Relaxed structures from a DFT study of an O vacancy near the interface of amorphous Al2O3 on ZnO(11-20)

They can include metastable forms and reference structures, such as a clean host or a free molecule. Learned potentials proposed many of the starting structures, and made any amorphous part.

A periodic cell (Al50O138Zn64), relaxed in HSE06:
252
Lattice="11.2082 0 0 0 10.4233 0 0 0 24.4161" pbc="T T T"
Zn 7.559 2.704 0.25
O 3.964 7.172 0.508
O 9.641 1.745 0.579
Zn 3.848 5.167 0.619
O 7.563 10.05 0.597
Zn 9.553 10.208 0.577
O 7.567 4.599 0.73
O 3.787 2.091 0.833
Zn 1.864 2.628 0.783
O 1.874 4.645 0.764
O 9.481 7.296 0.818
Zn 2.019 7.941 0.78
Zn 7.64 7.935 0.821
O 2.012 9.837 0.81
Zn 3.76 0.085 0.923
Zn 9.318 5.26 0.896
O 6.706 2.092 2.202
Zn 10.336 2.541 2.245
Zn 1.03 0.002 2.344
Zn 6.72 0.143 2.298
O 4.726 4.665 2.302
Zn 6.639 5.208 2.263
Zn 4.832 7.821 2.265
O 4.868 9.81 2.344
O 10.382 9.788 2.332
O 1.028 1.991 2.382
Zn 4.87 2.697 2.394
O 10.398 4.543 2.359
O 1.124 7.199 2.42
O 6.684 7.212 2.352
Zn 10.476 7.832 2.419
Zn 1.025 5.245 2.473
Zn 9.467 0.002 3.946
O 3.886 1.988 3.944
O 9.458 1.981 3.914
Zn 7.598 2.64 3.857
O 7.571 4.613 3.938
O 3.9 7.225 3.908
O 7.601 9.808 3.9
Zn 3.889 0.001 3.959
Zn 2.009 2.593 3.976
O 2.008 4.575 4.009
Zn 3.86 5.247 3.966
Zn 9.445 5.188 3.984
O 9.48 7.171 3.986
Zn 7.612 7.822 3.969
Zn 2.034 7.855 4.021
O 2.014 9.825 3.978
O 6.683 1.979 5.506
Zn 10.403 2.587 5.532
Zn 6.687 10.421 5.534
O 1.063 1.968 5.583
Zn 4.817 2.609 5.566
O 4.792 4.591 5.578
O 10.403 4.567 5.589
Zn 1.062 5.2 5.624
Zn 6.664 5.212 5.559
O 1.079 7.181 5.61
O 6.682 7.191 5.59
Zn 4.816 7.813 5.562
Zn 10.414 7.799 5.598
O 4.819 9.791 5.565
O 10.403 9.781 5.569
Zn 1.062 10.414 5.588
Zn 7.617 2.577 7.129
O 9.481 1.944 7.16
O 3.879 1.965 7.173
Zn 2.007 2.59 7.192
O 1.998 4.565 7.222
O 7.609 4.556 7.163
Zn 3.864 5.187 7.22
Zn 9.481 5.173 7.223
O 3.887 7.169 7.183
O 9.482 7.155 7.214
Zn 2.015 7.787 7.235
Zn 7.617 7.795 7.211
O 2.009 9.766 7.188
O 7.615 9.771 7.15
Zn 3.872 10.405 7.174
Zn 9.482 10.386 7.207
O 1.08 1.927 8.803
O 6.694 1.937 8.761
Zn 10.425 2.545 8.768
Zn 4.831 2.592 8.777
O 10.404 4.523 8.845
O 4.807 4.568 8.845
Zn 6.671 5.174 8.768
O 6.693 7.152 8.849
Zn 4.817 7.783 8.806
Zn 10.432 7.767 8.82
O 10.408 9.745 8.833
O 4.817 9.761 8.775
Zn 1.067 10.374 8.805
Zn 6.685 10.375 8.776
Zn 1.081 5.15 8.892
O 1.085 7.142 8.854
Zn 7.643 2.549 10.347
O 7.64 9.69 10.349
O 9.496 1.865 10.39
O 3.931 1.952 10.392
Zn 2.066 2.615 10.363
O 7.621 4.532 10.363
O 3.915 7.146 10.431
O 9.519 7.104 10.441
O 2.006 9.717 10.381
Zn 3.852 10.393 10.371
O 2.002 4.53 10.452
Zn 9.519 5.119 10.492
Zn 3.806 5.161 10.48
Zn 2.033 7.73 10.464
Zn 7.646 7.727 10.457
Zn 9.507 10.286 10.509
Zn 10.525 2.429 11.923
O 4.852 9.763 11.948
O 1.176 1.817 12.01
O 6.716 1.809 12.002
Zn 4.826 2.557 12.05
Zn 6.647 5.134 11.971
Zn 6.742 10.21 12.032
Zn 10.404 7.65 12.108
Zn 4.795 7.77 12.075
Zn 1.143 10.228 12.09
O 10.403 4.377 12.183
O 4.781 4.561 12.159
O 6.66 7.119 12.241
O 1.172 7.284 12.245
O 10.455 9.648 12.165
Zn 0.784 5.379 13.036
O 7.741 4.074 13.151
O 9.078 6.478 13.177
O 8.023 9.312 13.195
O 2.594 9.499 13.236
O 3.633 1.654 13.33
O 9.286 1.572 13.405
Al 2.066 2.442 13.435
Al 7.672 2.365 13.39
O 3.707 6.84 13.444
O 2.398 4.206 13.474
Al 4.096 10.379 13.532
Al 9.294 4.779 13.555
Al 7.788 7.613 13.576
Al 2.258 7.838 13.604
Al 3.93 5.078 13.742
Al 9.601 9.952 13.863
O 0.683 2.844 14.454
O 5.471 10.007 14.486
O 11.099 0.291 14.589
O 9.997 8.323 14.674
O 6.825 1.929 14.84
Al 10.419 1.976 14.801
O 4.914 4.135 14.877
O 9.538 3.777 14.983
Al 0.002 7.009 15.042
O 1.38 8.164 15.137
O 7.561 7.401 15.342
Al 6.788 0.202 15.393
Al 1.452 4.226 15.432
O 8.576 10.286 15.535
O 2.88 5.517 15.656
Al 1.01 9.897 15.708
O 2.446 0.387 15.825
Al 6.198 3.19 15.936
O 2.486 3.053 16.245
O 6.873 4.868 16.24
Al 9.066 7.963 16.184
Al 3.879 4.101 16.363
Al 6.406 6.563 16.435
O 5.029 7.678 16.366
O 10.083 1.893 16.543
O 10.335 6.744 16.555
Al 9.925 3.656 16.704
O 0.277 4.504 16.721
O 4.757 2.607 16.944
Al 3.19 1.502 16.975
Al 3.503 6.716 16.993
O 6.371 0.045 17.085
Al 9.47 0.253 17.081
O 11.082 9.787 17.19
O 7.322 2.761 17.339
O 4.546 5.329 17.55
O 1.777 6.759 17.693
O 8.753 8.775 17.701
Al 5.049 9.103 17.66
O 3.985 0.053 17.923
Al 7.411 4.583 17.921
Al 0.18 5.942 17.913
O 7.199 6.55 18.041
O 9.184 4.456 18.109
Al 7.032 1.276 18.217
O 3.878 7.878 18.418
O 8.694 0.761 18.609
O 2.21 1.581 18.592
Al 11.098 9.05 18.83
Al 7.627 8.064 18.869
O 2.82 4.144 19.024
Al 4.535 4.498 19.124
O 10.73 7.313 19.092
Al 2.344 7.61 19.127
Al 2.86 0.085 19.248
Al 1.362 3.051 19.193
O 6.174 9.066 19.156
O 6.282 4.145 19.254
O 0.375 4.726 19.271
O 1.634 9.21 19.284
O 10.899 2.374 19.372
Al 9.993 3.949 19.684
O 6.323 1.463 19.921
Al 9.709 1.268 20.084
O 10.4 9.952 20.182
O 8.678 2.788 20.294
Al 5.763 10.239 20.44
Al 7.008 3.12 20.526
O 2.189 6.619 20.494
O 8.201 7.722 20.493
Al 9.85 6.96 20.614
O 3.965 10.266 20.683
Al 2.42 4.803 20.769
O 4.26 4.732 20.867
O 9.537 5.232 20.875
O 1.716 3.105 20.978
O 6.938 4.372 21.81
O 11.065 7.646 21.751
O 6.681 9.646 21.832
Al 10.898 9.924 21.94
O 1.415 0.141 22.011
O 10.16 1.169 21.965
Al 1.638 7.125 22.139
Al 7.143 7.782 22.106
Al 1.659 1.939 22.233
Al 5.367 5.075 22.163
O 5.507 6.833 22.157
Al 3.177 10.106 22.342
O 1.916 5.323 22.436
Al 8.712 4.941 22.463
O 2.977 8.274 22.53
O 3.33 1.567 22.711
O 8.511 6.776 22.77
O 8.844 3.324 23.108
Al 10.143 2.252 23.372
Al 4.616 7.921 23.404
O 10.168 9.231 23.419
O 0.697 2.661 23.547
O 4.687 4.159 23.538
Al 10.233 7.38 23.534
O 6.151 1.568 23.624
O 10.353 5.344 23.584
O 4.548 9.806 23.581
Al 6.388 10.157 23.597
Al 4.581 2.383 23.671
Al 0.887 5.191 23.811
O 6.425 8.248 23.793
O 0.889 7.052 23.91

A periodic cell (Al50O138Zn64), relaxed in HSE06:
252
Lattice="11.2082 0 0 0 10.4233 0 0 0 24.4161" pbc="T T T"
Zn 7.545 2.709 0.243
O 3.954 7.173 0.493
O 9.666 1.749 0.573
Zn 3.845 5.167 0.602
O 7.56 10.05 0.581
Zn 9.554 10.212 0.574
O 1.869 4.643 0.744
O 7.565 4.602 0.724
O 3.782 2.092 0.819
Zn 1.859 2.631 0.775
O 9.479 7.297 0.815
Zn 2.004 7.931 0.771
Zn 7.634 7.931 0.802
O 2.005 9.827 0.82
Zn 3.751 0.082 0.901
Zn 9.319 5.26 0.902
O 6.712 2.09 2.201
Zn 6.724 0.137 2.289
Zn 10.342 2.537 2.251
O 4.725 4.661 2.285
Zn 6.64 5.209 2.261
O 6.685 7.214 2.344
Zn 4.83 7.821 2.25
O 4.867 9.812 2.326
O 10.381 9.789 2.334
O 1.038 1.991 2.384
Zn 4.87 2.69 2.382
O 10.402 4.54 2.361
O 1.123 7.194 2.423
Zn 10.475 7.831 2.418
Zn 1.033 10.422 2.353
Zn 1.032 5.239 2.465
O 3.897 1.985 3.943
O 9.472 1.979 3.928
Zn 7.607 2.634 3.859
O 7.58 4.609 3.931
O 3.907 7.222 3.901
O 7.606 9.806 3.895
Zn 2.016 2.588 3.989
O 2.012 4.572 4.012
Zn 3.866 5.242 3.955
Zn 9.456 5.183 3.99
O 9.487 7.168 3.991
Zn 2.039 7.849 4.023
Zn 7.617 7.818 3.963
O 2.019 9.822 3.989
Zn 3.897 10.42 3.951
Zn 9.474 10.421 3.956
O 6.702 1.974 5.516
Zn 6.702 10.414 5.54
O 1.086 1.97 5.614
Zn 4.831 2.6 5.567
Zn 10.418 2.578 5.553
O 4.802 4.585 5.567
O 10.417 4.561 5.596
Zn 1.077 5.191 5.638
Zn 6.678 5.205 5.557
O 1.095 7.174 5.623
O 6.695 7.186 5.591
Zn 4.829 7.809 5.554
Zn 10.427 7.794 5.604
O 4.831 9.787 5.56
O 10.416 9.778 5.578
Zn 1.076 10.412 5.604
Zn 7.641 2.564 7.143
O 9.512 1.937 7.193
O 3.902 1.957 7.181
Zn 2.029 2.575 7.238
O 7.621 4.547 7.16
Zn 3.879 5.186 7.204
Zn 9.495 5.163 7.233
O 9.503 7.147 7.224
O 3.902 7.167 7.18
Zn 2.029 7.787 7.247
Zn 7.635 7.783 7.214
O 2.022 9.769 7.21
O 7.635 9.761 7.153
Zn 3.893 10.397 7.176
Zn 9.503 10.376 7.227
O 2.013 4.557 7.253
O 6.727 1.923 8.779
Zn 10.454 2.526 8.816
Zn 4.859 2.567 8.79
O 4.805 4.551 8.835
Zn 6.68 5.16 8.766
Zn 4.841 7.777 8.804
Zn 10.455 7.758 8.834
O 10.439 9.737 8.849
O 4.842 9.754 8.776
Zn 1.091 10.389 8.834
Zn 6.717 10.361 8.791
O 1.129 1.95 8.886
O 10.428 4.509 8.85
Zn 1.09 5.139 8.901
O 1.115 7.126 8.874
O 6.713 7.139 8.855
O 7.633 4.499 10.341
O 9.563 1.845 10.45
O 3.95 1.947 10.406
Zn 7.699 2.513 10.371
O 3.93 7.124 10.423
O 9.547 7.081 10.447
O 2.028 9.729 10.409
O 7.683 9.68 10.355
Zn 3.882 10.384 10.376
Zn 2.078 2.546 10.53
Zn 3.848 5.145 10.459
Zn 9.513 5.093 10.492
Zn 7.679 7.716 10.467
Zn 2.062 7.762 10.475
O 1.974 4.541 10.557
Zn 9.558 10.263 10.552
O 4.903 9.736 11.93
O 6.743 1.802 12.015
Zn 10.62 2.371 12.02
Zn 6.7 5.101 11.973
Zn 6.791 10.201 12.048
Zn 4.838 2.504 12.082
O 10.456 4.355 12.135
O 4.82 4.521 12.113
Zn 10.45 7.603 12.127
Zn 4.829 7.748 12.068
O 1.283 1.791 12.198
O 6.695 7.081 12.241
O 1.205 7.17 12.234
O 10.503 9.602 12.203
Zn 1.19 10.239 12.16
Zn 1.104 5.108 12.315
O 7.842 4.084 13.127
O 9.15 6.473 13.196
O 8.058 9.263 13.188
O 2.655 9.401 13.213
O 3.72 1.604 13.397
O 9.275 1.569 13.417
Al 7.686 2.388 13.403
O 3.739 6.791 13.414
O 2.427 4.181 13.475
Al 4.138 10.317 13.517
Al 9.419 4.775 13.575
Al 7.819 7.57 13.585
Al 2.266 7.752 13.613
Al 3.973 5.041 13.662
Al 2.169 2.359 13.861
Al 9.599 9.917 13.897
O 0.554 2.929 14.396
O 5.512 9.96 14.48
O 11.074 0.294 14.597
O 6.786 1.959 14.832
Al 10.377 1.977 14.821
O 10.001 8.309 14.763
O 4.936 4.185 14.857
O 9.506 3.796 15.046
Al 0.015 6.951 15.069
O 1.382 8.159 15.131
Al 1.347 4.405 15.268
O 7.559 7.348 15.344
Al 6.787 0.229 15.388
O 8.56 10.34 15.517
O 2.371 0.473 15.646
O 2.842 5.569 15.683
Al 0.978 9.874 15.683
O 2.526 3.019 15.8
Al 6.168 3.208 15.946
Al 9.058 7.851 16.226
Al 3.821 4.148 16.281
O 6.872 4.857 16.252
Al 6.369 6.541 16.438
O 5.022 7.697 16.354
O 10.088 1.88 16.569
O 10.341 6.671 16.602
Al 9.988 3.646 16.735
Al 3.16 1.52 16.846
O 0.379 4.422 16.812
O 4.663 2.667 16.935
Al 3.492 6.742 16.992
O 6.347 0.068 17.077
Al 9.464 0.228 17.069
O 11.094 9.784 17.194
O 7.27 2.749 17.351
O 4.556 5.353 17.503
Al 5.044 9.121 17.619
O 1.775 6.795 17.717
O 8.746 8.776 17.678
O 3.907 0.038 17.779
Al 7.424 4.569 17.916
Al 0.212 5.928 17.945
O 7.209 6.559 18.029
O 9.197 4.435 18.122
Al 7.038 1.263 18.224
O 2.175 1.61 18.441
O 3.889 7.905 18.415
O 8.692 0.744 18.607
Al 11.098 9.049 18.832
O 2.796 4.148 18.913
Al 7.614 8.077 18.857
Al 1.341 3.054 19.13
Al 4.519 4.485 19.059
O 10.722 7.319 19.104
Al 2.361 7.654 19.134
O 6.164 9.094 19.132
Al 2.845 0.127 19.157
O 6.271 4.158 19.241
O 1.634 9.248 19.274
O 10.886 2.385 19.363
O 0.39 4.747 19.351
Al 9.983 3.953 19.707
O 6.31 1.467 19.914
Al 9.702 1.268 20.076
O 10.398 9.956 20.182
O 8.664 2.784 20.293
Al 5.748 10.248 20.428
Al 6.992 3.127 20.512
O 2.19 6.643 20.48
O 8.18 7.732 20.485
Al 9.828 6.964 20.615
O 3.939 10.303 20.615
Al 2.358 4.813 20.689
O 4.214 4.733 20.801
O 1.759 3.064 20.901
O 9.5 5.237 20.878
O 6.902 4.371 21.8
O 11.046 7.637 21.753
O 6.657 9.647 21.82
Al 10.891 9.935 21.941
O 1.402 0.156 22.008
O 10.153 1.179 21.96
Al 5.317 5.076 22.108
O 5.481 6.835 22.135
Al 1.621 7.114 22.126
Al 7.12 7.781 22.095
Al 1.661 1.955 22.204
Al 3.164 10.114 22.299
O 1.858 5.298 22.375
Al 8.677 4.945 22.469
O 2.96 8.28 22.504
O 3.326 1.569 22.69
O 8.489 6.781 22.768
O 8.821 3.32 23.101
Al 10.138 2.267 23.362
Al 4.596 7.924 23.385
O 10.172 9.231 23.419
O 0.695 2.709 23.508
O 4.652 4.164 23.498
Al 10.231 7.374 23.529
O 4.531 9.811 23.55
O 6.14 1.57 23.619
O 10.332 5.341 23.58
Al 6.374 10.159 23.587
Al 4.569 2.388 23.653
Al 0.869 5.153 23.779
O 6.404 8.25 23.782
O 0.891 7.028 23.898

A periodic cell (Al50O139Zn64), relaxed in r2SCAN:
253
Lattice="11.2082 0 0 0 10.4233 0 0 0 24.4161" pbc="T T T"
Zn 7.509 2.709 0.26
O 3.933 7.171 0.522
O 9.67 1.737 0.604
Zn 3.822 5.171 0.622
O 7.553 10.06 0.598
Zn 9.544 10.207 0.597
O 7.534 4.611 0.728
Zn 1.857 2.628 0.794
O 1.866 4.631 0.762
Zn 1.982 7.926 0.765
Zn 7.633 7.936 0.819
O 1.986 9.825 0.815
Zn 3.733 0.081 0.93
O 3.773 2.087 0.851
Zn 9.292 5.25 0.936
O 9.466 7.282 0.852
O 6.711 2.093 2.194
Zn 6.72 0.139 2.303
Zn 10.334 2.539 2.258
O 4.718 4.665 2.296
Zn 6.623 5.227 2.266
Zn 4.817 7.825 2.25
O 4.866 9.813 2.342
O 1.026 1.981 2.39
Zn 4.874 2.699 2.392
O 10.399 4.534 2.377
O 1.118 7.196 2.431
O 6.672 7.223 2.362
Zn 10.473 7.828 2.433
O 10.37 9.783 2.356
Zn 1.017 10.418 2.352
Zn 1.025 5.246 2.463
O 3.896 1.987 3.945
O 9.457 1.981 3.928
Zn 7.599 2.644 3.851
O 7.572 4.615 3.928
O 3.905 7.229 3.908
O 7.596 9.813 3.912
Zn 3.897 0.003 3.959
Zn 9.463 0.006 3.964
Zn 2.021 2.593 3.966
O 2.016 4.572 3.999
Zn 9.444 5.19 3.99
Zn 3.861 5.253 3.956
O 9.474 7.169 4
Zn 7.612 7.829 3.968
Zn 2.041 7.861 4.013
O 2.021 9.828 3.982
O 6.699 1.981 5.508
Zn 10.413 2.59 5.531
Zn 4.832 7.823 5.545
Zn 6.697 0.002 5.554
O 1.073 1.97 5.575
Zn 4.836 2.614 5.553
O 4.808 4.593 5.558
O 10.419 4.567 5.586
Zn 1.071 5.204 5.603
Zn 6.678 5.219 5.551
O 1.089 7.181 5.606
O 6.692 7.196 5.598
Zn 10.425 7.805 5.591
O 4.828 9.797 5.571
O 10.41 9.784 5.582
Zn 1.067 10.419 5.583
Zn 7.641 2.578 7.126
O 7.63 4.556 7.145
O 9.504 1.943 7.163
O 3.9 1.966 7.161
Zn 2.033 2.591 7.163
O 2.029 4.566 7.201
Zn 3.89 5.204 7.187
Zn 9.497 5.175 7.215
O 3.906 7.182 7.175
O 9.499 7.154 7.206
Zn 2.038 7.803 7.205
Zn 7.637 7.798 7.21
O 2.02 9.777 7.186
O 7.625 9.774 7.174
Zn 3.889 10.41 7.183
Zn 9.492 10.39 7.22
Zn 4.885 2.589 8.74
O 1.112 1.945 8.79
O 6.734 1.929 8.761
Zn 10.44 2.541 8.774
O 10.444 4.518 8.822
O 4.839 4.565 8.795
Zn 1.093 5.166 8.82
Zn 6.707 5.184 8.755
O 1.109 7.147 8.829
Zn 4.861 7.802 8.78
Zn 10.449 7.777 8.799
O 4.831 9.774 8.79
Zn 1.072 10.389 8.79
Zn 6.71 10.371 8.817
O 6.724 7.159 8.855
O 10.416 9.752 8.854
Zn 2.136 2.608 10.314
O 7.66 4.507 10.316
O 9.525 1.832 10.384
O 3.991 1.977 10.37
Zn 7.673 2.527 10.364
O 2.055 4.582 10.428
Zn 3.943 5.162 10.443
O 3.973 7.143 10.411
O 9.54 7.098 10.4
Zn 2.113 7.754 10.38
O 2.059 9.721 10.352
O 7.586 9.708 10.438
Zn 3.915 10.415 10.414
Zn 9.527 5.107 10.47
Zn 7.672 7.745 10.475
Zn 9.469 10.261 10.534
O 1.243 1.837 11.943
Zn 10.559 2.398 11.914
Zn 4.928 2.537 12.036
O 10.548 4.361 12.039
Zn 6.839 5.111 12.015
Zn 4.909 7.791 12.036
O 4.748 9.752 12.05
Zn 1.143 10.276 11.974
O 6.803 1.83 12.052
O 4.941 4.557 12.081
Zn 10.46 7.628 12.059
O 10.515 9.618 12.142
Zn 1.157 5.139 12.156
O 1.233 7.183 12.156
Zn 6.672 10.21 12.212
O 6.745 7.099 12.253
O 8.058 4.114 13.095
O 9.224 6.501 13.14
O 2.522 4.223 13.246
O 8.105 9.297 13.194
O 3.68 1.679 13.269
O 9.376 1.514 13.421
Al 7.815 2.433 13.415
Al 2.136 2.502 13.38
O 3.797 6.819 13.359
O 2.44 9.504 13.368
Al 2.307 7.71 13.492
Al 9.701 4.843 13.617
Al 4.037 5.055 13.618
Al 7.904 7.589 13.577
Al 4.021 0.017 13.773
Al 9.672 9.958 13.862
O 0.705 2.876 14.324
O 0.26 5.547 14.324
O 5.595 10.069 14.414
O 0.041 0.29 14.533
O 10.076 8.346 14.696
O 6.92 1.977 14.843
Al 10.505 1.976 14.817
O 4.949 4.155 14.823
O 9.591 3.702 15.018
O 1.5 8.023 15.069
Al 1.46 9.845 15.066
Al 0.009 7.065 15.169
O 7.634 7.406 15.339
Al 6.873 0.242 15.403
Al 1.321 4.324 15.356
O 2.87 0.356 15.478
O 2.827 5.526 15.599
O 8.65 10.272 15.564
Al 6.223 3.214 15.926
O 2.47 3.028 16.036
O 6.896 4.877 16.23
Al 9.103 8.061 16.23
Al 3.834 4.112 16.262
O 5.042 7.682 16.322
Al 6.444 6.582 16.407
O 10.177 1.863 16.56
O 10.318 6.76 16.628
Al 9.93 3.614 16.757
O 0.301 4.432 16.84
Al 3.241 1.52 16.862
O 4.742 2.625 16.871
Al 3.475 6.705 16.954
O 6.357 0.072 17.07
Al 9.552 0.267 17.125
O 7.322 2.767 17.35
O 11.003 9.706 17.266
O 4.503 5.307 17.491
Al 5.042 9.103 17.628
O 1.749 6.747 17.695
O 8.62 8.744 17.742
O 3.93 0.035 17.836
Al 7.397 4.599 17.937
Al 0.155 5.929 17.976
O 7.121 6.511 18.075
Al 7.042 1.272 18.223
O 9.18 4.454 18.15
O 2.158 1.567 18.42
O 3.86 7.877 18.365
O 8.694 0.768 18.617
O 2.776 4.114 18.936
Al 7.549 8.024 18.903
Al 11.075 9.037 18.873
Al 1.328 3.016 19.117
Al 4.488 4.491 19.078
O 10.698 7.295 19.144
Al 2.338 7.624 19.112
Al 2.82 0.104 19.182
O 6.238 4.13 19.244
O 6.114 9.068 19.159
O 1.622 9.217 19.318
O 10.862 2.37 19.362
O 0.383 4.737 19.387
Al 9.97 3.945 19.737
O 6.295 1.457 19.913
Al 9.684 1.257 20.104
O 10.365 9.937 20.237
O 8.646 2.777 20.328
Al 5.721 10.242 20.443
Al 6.967 3.117 20.529
O 2.177 6.634 20.481
O 8.139 7.696 20.528
Al 9.801 6.948 20.646
Al 2.306 4.792 20.68
O 3.912 10.298 20.652
O 4.18 4.737 20.82
O 1.729 3.026 20.901
O 9.478 5.22 20.918
O 6.872 4.372 21.814
O 11.021 7.612 21.788
O 6.636 9.646 21.841
O 10.146 1.185 21.997
Al 10.869 9.93 21.982
O 1.376 0.15 22.055
Al 5.284 5.077 22.125
Al 1.599 7.091 22.136
Al 7.1 7.773 22.13
Al 1.631 1.954 22.23
O 5.455 6.837 22.16
Al 3.136 10.106 22.332
O 1.82 5.271 22.373
Al 8.639 4.934 22.507
O 2.93 8.265 22.538
O 3.295 1.573 22.728
O 8.461 6.771 22.82
O 8.77 3.3 23.137
Al 10.114 2.275 23.393
Al 4.571 7.921 23.41
O 0.672 2.764 23.527
O 4.627 4.17 23.525
O 10.154 9.214 23.458
O 6.117 1.572 23.634
O 10.299 5.312 23.612
Al 10.219 7.351 23.561
O 4.508 9.808 23.578
Al 6.354 10.161 23.607
Al 4.547 2.393 23.676
Al 0.842 5.089 23.784
O 6.382 8.25 23.819
O 0.872 6.987 23.925
